Task: estimate the DFT (r2SCAN) result for a neutral tellurium-on-niobium antisite defect in Nb$_3$Te$_4$ (P6$_3$/m) (in the niobium-rich limit, using a cell of 28 atoms).
Answer: E$_f$ 3.56 eV

Q: What does DFT (PBEsol) give for the neutral arsenic self-interstitial in ZB indium monoarsenide (in the arsenic-rich limit, using a cell of 32 atoms)?
A: The E$_f$ is 2.55 eV.